Within optB88-vdW, an atomically thin sheet of monoclinic BiSbTe3 [P2/m] (2 ML) (remark: doubtful: it includes the strain energy of another functional's geometry) is found to have a cleavage energy of 0.29 J/m².
An atomically thin sheet of monoclinic MoW2S6 [Cm] (2 ML) was studied in PBE+D3(BJ), where its cleavage energy equals 0.56 J/m².
A sheet of alpha-GeSe [Pnma] (2 layers) was studied in LDA, where its cleavage energy equals 0.47 J/m².
An atomically thin sheet of hexagonal HfSe2 [P63/mmc] (4 ML) was studied in PBE+D3(BJ) (remark: doubtful: the cell may not be fully relaxed), where its cleavage energy equals 0.44 J/m².
An atomically thin sheet of monoclinic Ge4S2SeTe [Cm] (2 ML) was studied in rev-vdW-DF2, where its cleavage energy equals 0.49 J/m².
An atomically thin sheet of monoclinic Sn2TiS6 [C2/m] (2 ML) was studied in MACE-MPA-0+D3(BJ) (machine-learned potential), where its cleavage energy equals 0.46 J/m².
Within PBE+D3(BJ), an atomically thin sheet of monoclinic SnZrTe4 [P2/m] (1 monolayer) is found to have a cleavage energy of 0.46 J/m².
An atomically thin sheet of rhombohedral SbBr3 [R-3] (2 ML) was studied in PBE+D3(BJ), where its cleavage energy equals 0.19 J/m².
An atomically thin sheet of tetragonal LiO4I [I41/a] (2 ML) was studied in PBE+D3(BJ), where its cleavage energy equals 0.38 J/m².
An atomically thin sheet of monoclinic Mo2SSe2Te [P21/m] (2 ML) was studied in PET-MAD-S 1.6+D3(BJ) (machine-learned potential), where its cleavage energy equals 0.45 J/m².
Within PBE+D3(BJ), an atomically thin sheet of matlockite-type BiOI (3 ML) is found to have a cleavage energy of 0.31 J/m².
An atomically thin sheet of trigonal SnSSe [P3m1] (3 ML) was studied in BLYP+D3, where its cleavage energy equals 0.44 J/m².
Within SevenNet-l3i5+D3(BJ) (machine-learned potential), an atomically thin sheet of monoclinic SnGeBi4Te8 [Cm] (2 ML) is found to have a cleavage energy of 0.48 J/m².
An atomically thin sheet of monoclinic BiSb3Te6 [Pm] (2 ML) was studied in PBE+D3(BJ), where its cleavage energy equals 0.46 J/m².
Within LDA, an atomically thin sheet of trigonal SiH [P-3m1] (1 monolayer) is found to have a cleavage energy of 0.14 J/m².
An atomically thin sheet of rhombohedral BiSnSbS4 [R3m] (2 ML) was studied in rVV10, where its cleavage energy equals 0.37 J/m².
Within PBE+D3(BJ), an atomically thin sheet of monoclinic ReMoS4 [C2/m] (3 ML) is found to have a cleavage energy of 0.61 J/m².
An atomically thin sheet of r-BN (4 ML) was studied in rev-vdW-DF2, where its cleavage energy equals 0.39 J/m².
An atomically thin sheet of 3R graphite (C) (4 ML) was studied in rev-vdW-DF2, where its cleavage energy equals 0.38 J/m².
Within PBE+D3(BJ), an atomically thin sheet of monoclinic SnHfSe2Te2 [Pm] (1 monolayer) is found to have a cleavage energy of 0.36 J/m².
An atomically thin sheet of trigonal MnCl3 [P3212] (1 monolayer) was studied in r2SCAN+rVV10 (remark: not the ground state), where its cleavage energy equals 0.15 J/m².
An atomically thin sheet of rhombohedral MoSeTe [R3m] (4 ML) was studied in LDA, where its cleavage energy equals 0.32 J/m².
An atomically thin sheet of monoclinic W2NbS6 [Cm] (2 ML) was studied in rVV10, where its cleavage energy equals 0.51 J/m².
Within PBE+D3(BJ), an atomically thin sheet of monoclinic ZrHfSe4 [C2/m] (1 monolayer) is found to have a cleavage energy of 0.43 J/m².